DFT results

PET-OMat-S (machine-learned potential) gives AsGaPTl [Pmm2] (remark: without LO-TO splitting) a top optical phonon of 294 cm-1. GFN1-xTB (tight binding) gives ordered Ge0.3Si0.7 [Cm] (+2% biaxial strain in the (100) plane) an energy relative to the unstrained cell of 8.515 meV/atom and a mean in-plane stress, positive in tension of 2.910 GPa.